## InGaZnO$_{4}$ (amorphous), Ga atom (bonded to 4 O; 3.52 Å from the defect) at an O vacancy holding one H (charge +1; as H on metal; the missing O was bonded to 3 In and 1 Zn; nearest metals Zn at 1.9 Å, In at 2.0 Å, In at 2.4 Å, In at 2.4 Å and Ga at 3.5 Å)
LAK on r²SCAN geometries results
remark: such values missed their lab check; a learned potential made the glass
quadrupole interaction constant C_Q of the ⁷¹Ga nucleus: -9.7 MHz